OH-covered Cu2O(100) (5.6 bridging OH per nm²), a model for native Cu oxide, reaction CoCp(CO)2 → Co(C5H5)(CO)* + CO (CoCp(CO)2 = dicarbonyl(cyclopentadienyl)cobalt), surface cell area 1.43 nm² by HSE06-D3(BJ)//r2SCAN+rVV10 (remark: r2SCAN+rVV10 missed its lab check on barriers; a structure isn't fully relaxed) => activation barrier (from the adsorbed state) 1.40 eV, transition-state energy (relative to the separated reactants) 0.55 eV
amorphous WO3 with 4.1 OH per nm² (a model of tungsten's native oxide), reaction Ru(tmm)(CO)3 → C7H5O3Ru* + H* (by C-H scission; Ru(tmm)(CO)3 = tricarbonyl(trimethylenemethane)ruthenium), 1.46 nm² cell by rev-vdW-DF2//r2SCAN+rVV10 (remark: r2SCAN+rVV10 missed its lab check on barriers; one patch of a glass that a learned potential made) => activation barrier (from the adsorbed state) 1.93 eV, transition-state energy (relative to the separated reactants) 1.34 eV
clean monoclinic ZrO2(-111) surface, ligand transfer O* + SO2Cl2 → O-SO2Cl* + Cl*, which hands Cl to a top Zr atom (originally bonded to 6 O), 1.33 nm² supercell by rev-vdW-DF2//r2SCAN+rVV10 (remark: not checked against measurements) => activation barrier (from the adsorbed state) 0.50 eV, transition-state energy (relative to the separated reactants) -0.24 eV, reverse barrier 2.66 eV, overall barrier (largest rise from any state to a later one) 0.50 eV
bare Cu(111) surface, reaction Mo(NtBu)2(NMe2)2 → Mo(NtBu)(NMe2)2* + NtBu* (Mo(NtBu)2(NMe2)2 = bis(tert-butylimido)bis(dimethylamido)molybdenum), surface cell area 1.48 nm² by optB88-vdW//r2SCAN+rVV10 (remark: r2SCAN+rVV10 missed its lab check on barriers) => activation barrier (from the adsorbed state) 1.15 eV, transition-state energy (relative to the separated reactants) -0.28 eV
Cl-passivated Si(001)-(2×1), reaction Si2H6(g) + Cl* → SiH3* + SiH3Cl(g) (exchange with a surface group; the two bonds swap partners) at a surface Ge atom next to Si, 2.36 nm² supercell by HSE06-D3(BJ)//r2SCAN+rVV10 (remark: not checked against measurements) => activation barrier (from the adsorbed state) 2.12 eV, transition-state energy (relative to the separated reactants) 1.81 eV, reverse barrier (from the adsorbed products) 2.48 eV
otherwise H-covered Si(001)-2×1, reaction GeH4(g) → GeH3* + H* (dissociative adsorption) at neighbouring atoms of two dimers in one row (bare Si and bare Si), 2.36 nm² cell by RPBE//r2SCAN+rVV10 (remark: r2SCAN+rVV10 missed its lab check on barriers; the saddle may be that of another motion) => activation barrier (from the adsorbed state) 0.05 eV, transition-state energy (relative to the separated reactants) 0.04 eV, reverse barrier 2.22 eV
amorphous Si3N4 with 4.3 NH2 and 4.3 NH per nm², reaction N-H* + HfCl4 → N-HfCl3* + HCl (first ligand exchange), 1.16 nm² supercell by HSE06-D3(BJ)//r2SCAN+rVV10 (remark: r2SCAN+rVV10 missed its lab check on barriers; a lower path may exist; its edge-sharing tetrahedra may be unusually reactive; one patch of a glass that a learned potential made) => activation barrier (from the adsorbed state) 1.17 eV, transition-state energy (relative to the separated reactants) -1.17 eV, reverse barrier (from an intermediate) 0.32 eV, overall barrier (largest rise from any state to a later one, desorption included) 1.48 eV
hydroxylated α-quartz SiO2(0001) surface with a geminal silanol density of 9.7 OH/nm², etch step (*O)2Si(OH)2 + HF(g) → (*O)SiF(OH)2 + *OH (HF breaking the Si-O back bond), 1.44 nm² supercell by r2SCAN+rVV10 (remark: this method missed its lab check on barriers) => activation barrier (from the adsorbed state) 1.56 eV, transition-state energy (relative to the separated reactants) 0.98 eV, reverse barrier 1.00 eV
disordered RuO2 layer on Ru(0001), with 3.8 OH per nm² (a model of ruthenium's native oxide), reaction O-H* + SiMe2(NMe2)2 → O-SiMe2(NMe2)* + HNMe2 (SiMe2(NMe2)2 = bis(dimethylamino)dimethylsilane), surface cell area 1.57 nm² by rev-vdW-DF2//r2SCAN+rVV10 (remark: r2SCAN+rVV10 missed its lab check on barriers; a higher saddle may lie on the way; includes a change of the surface's moments; includes a rearrangement of the surface; its electronic state is in doubt; one patch of a glass that a learned potential made) => activation barrier (from the adsorbed state) 0.60 eV
amorphous Si2N2O with 1.7 NH2, 3.4 OH and 3.4 NH per nm², reaction aniline → NHPh* + H* (by N-H scission, opening one of the surface's Si-N bonds), 1.18 nm² cell by rev-vdW-DF2//r2SCAN+rVV10 (remark: r2SCAN+rVV10 missed its lab check on barriers; its edge-sharing tetrahedra may be unusually reactive; one patch of a glass that a learned potential made; the slab has a lower form) => activation barrier (from the adsorbed state) 1.58 eV, transition-state energy (relative to the separated reactants) 0.83 eV
am-Al2O3 with 7.2 F per nm² of surface, ligand transfer F* + SiCl3(CH3) → Cl* + SiFCl2(CH3), which hands Cl to a top Al atom (originally bonded to 2 O and 2 F), 1.11 nm² supercell by RPBE//r2SCAN+rVV10 (remark: r2SCAN+rVV10 missed its lab check on barriers; one patch of a glass that a learned potential made; the barrier may be largely the molecule's release from another site; the surface is metastable, as it has a lower form) => activation barrier (from the adsorbed state) 0.70 eV, transition-state energy (relative to the separated reactants) 0.81 eV, reverse barrier (from the adsorbed products) 0.74 eV, overall barrier (largest rise from any state to a later one, desorption included) 0.81 eV
clean GaAs(001) β2(2×4), reaction PH2C(CH3)3(g) → PHC(CH3)3* + H* (dissociative adsorption; PHC(CH3)3 goes to the Ga atom and H to the As atom) at a threefold atom at the trench's edge and the dimer atom that it bears (bare Ga and bare As), 2.55 nm² supercell by ωB97M-V//r2SCAN+rVV10 (remark: r2SCAN+rVV10 missed its lab check on barriers) => activation barrier (from the adsorbed state) 1.63 eV, transition-state energy (relative to the separated reactants) 0.24 eV, reverse barrier 1.03 eV
Hf2Si2O5N2 with an amorphous structure, reaction Si-O + H2O → Si-OH + H-O of one molecule with one Si-O bond, at a 1.7 Å bond chosen as representative, where the Si under attack is bound to 3 O and 1 N and the departing O to 2 Si and 1 Hf, that O having back bonds at 121° and 127° to the bond by PBE0-D3(BJ) on r2SCAN+rVV10 geometries (remark: barely checked against measurements; a learned potential made the glass; other bonds change too; probably about 0.2 eV too low, to judge by coupled cluster on molecules; the search is unsure in glasses with a metal; includes the molecule's move from another atom, where it may react more easily) => activation barrier (from the molecule's lowest state beside the bond) 2.11 eV
H-covered In0.5Ga0.5P(001), 2×2 reconstructed, reaction Al(CH3)3(g) + H* → Al(CH3)2* + CH4(g) (exchange with a surface group; the molecule's C atom bonds to the surface group's H atom, and the rest of the molecule stays on the surface) at a surface P atom, 1.28 nm² periodic cell with one H atom on every dimer by ωB97M-V//r2SCAN+rVV10 (remark: not checked against measurements; one random arrangement of the alloy) => activation barrier (from the adsorbed state) 1.17 eV, transition-state energy (relative to the separated reactants) -0.01 eV, reverse barrier (from the adsorbed products) 1.18 eV
amorphous TiO2 (4.1 OH per nm²) that has undergone O-H* + MoOF4 → O-MoOF3* + HF, reaction MoOF3* + H2 → MoHF3(OH)*, surface cell area 1.46 nm² by rev-vdW-DF2//r2SCAN+rVV10 (remark: not checked against measurements; one patch of a glass that a learned potential made; the reference surface relaxed to a lower form) => activation barrier (from the adsorbed state) 1.70 eV, transition-state energy (relative to the separated reactants) 1.60 eV, reaction energy (from the separated reactants to the adsorbed products) 0.88 eV
bare Mo(110) surface, reaction Ru(PhEt)(Et-chd) → C16H21Ru* + H* (by C-H scission; Ru(PhEt)(Et-chd) = (1-ethyl-1,4-cyclohexadiene)(ethylbenzene)ruthenium), surface cell area 1.12 nm² by r2SCAN+rVV10 (remark: this method missed its lab check on barriers; crowded by its periodic images; the adsorbed molecule has a nearly broken bond) => activation barrier (from the adsorbed state) 0.43 eV
fluorinated monoclinic HfO2(-111) surface at a F coverage of 18.3 nm⁻², ligand transfer F* + AlCl(CH3)2 → Cl* + AlF(CH3)2, which hands Cl to a top Hf atom (originally bonded to 5 F and 3 O), 1.31 nm² supercell by r2SCAN+rVV10 (remark: this method missed its lab check on barriers; a lower path may exist; the starting site has a lower form; the surface is metastable, as it has a lower form) => activation barrier (from the adsorbed state) 0.75 eV, transition-state energy (relative to the separated reactants) -0.71 eV, reverse barrier (from the adsorbed products) 0.34 eV
otherwise clean Si(001)-2×1 with one Ga atom in the nearest top site of the same kind that isn't bonded to the site, reaction Cl* + H* → HCl(g) (recombinative desorption) at the two atoms of one dimer (Si-Cl and Si-H), 2.36 nm² supercell by rev-vdW-DF2//r2SCAN+rVV10 (remark: r2SCAN+rVV10 missed its lab check on barriers; a lower path may exist; no saddle was found) => activation barrier 2.67 eV
clean Si0.75Ge0.25(001)-(2×1) strained to Si (−1.0%), reaction BH3(g) → BH2* + H* (dissociative adsorption) at the two atoms of one dimer (bare Ge and bare Ge), 2.36 nm² supercell by r2SCAN+rVV10 (remark: this method missed its lab check on barriers; one random arrangement of the alloy) => activation barrier (from the adsorbed state) 0.12 eV, transition-state energy (relative to the separated reactants) -1.40 eV, reverse barrier 0.07 eV
otherwise H-covered 4H-SiC(11-20), reaction PH3(g) → PH2* + H* (dissociative adsorption; PH2 goes to the Si atom and H to the C atom) at two bonded surface atoms (bare Si and bare C), 1.07 nm² supercell by r2SCAN+rVV10 (remark: this method missed its lab check on barriers) => activation barrier (from the adsorbed state) 0.59 eV, transition-state energy (relative to the separated reactants) -0.32 eV, reverse barrier 2.73 eV
wurtzite-phase ZnO(0001) ALD starting surface with 5.6 bridging hydroxyls (OH) per nm², reaction O-InMe2* + H2O → O-InMe(OH)* + CH4 (co-reactant's ligand exchange; following O-H* + InMe3 → O-InMe2* + CH4; the grafted In is bonded to one O and one OH of the surface), 1.08 nm² supercell by ωB97M-V//r2SCAN+rVV10 (remark: r2SCAN+rVV10 missed its lab check on barriers; the polar slab has an unscreened field) => activation barrier (from the adsorbed state) 1.21 eV, transition-state energy (relative to the separated reactants) 0.12 eV, reverse barrier (from the adsorbed products) 1.59 eV
bare Ti(0001) surface, etch step HF(g) → F (on 3 Ti) + H (on 3 Ti) (HF breaking its H-F bond), 1.19 nm² supercell by r2SCAN+rVV10 (remark: not checked against measurements; no saddle was found; r2SCAN+rVV10's magnetism here may be an artefact) => activation barrier (from the start of the path) 0.00 eV
otherwise adsorbate-free GaN(10-10) surface, reaction NH3(g) + CH3* → NH2* + CH4(g) (exchange with a surface group; the molecule's H atom bonds to the surface group's C atom, and the rest of the molecule stays on the surface) at a surface Al atom next to N, N-H at a neighbouring site, 1.32 nm² periodic surface cell by ωB97M-V//r2SCAN+rVV10 (remark: not checked against measurements) => activation barrier (from the adsorbed state) 1.47 eV, transition-state energy (relative to the separated reactants) -0.23 eV, reverse barrier (from the adsorbed products) 0.90 eV
pristine C54-TiSi2(001), reaction MoCl5 → MoCl4* + Cl* at a full inhibitor layer of acetylacetone (enol) (bound by Hacac → C5H7O2* + H*; 2.6 per nm²), surface cell area 1.57 nm² by r2SCAN+rVV10 (remark: not checked against measurements; an unconfirmed saddle; the adsorbed precursor is ionized, so this holds only at about one per cell; the inhibitors move aside, over an unknown barrier; the slab has a lower form) => activation barrier (from the adsorbed state) 0.05 eV